With DFT-r2SCAN, we obtain for the Ta–vacancy pair moving on the Zr sublattice in monoclinic zirconium dioxide in No. 14 (path: the lowest for long-range travel along one line, charge -3) (remark: a rival form or path lies close; it may have changed its form; not checked against measurements) an activation energy for migration under hydrostatic strain, volume change +1.5% of 3.283 eV.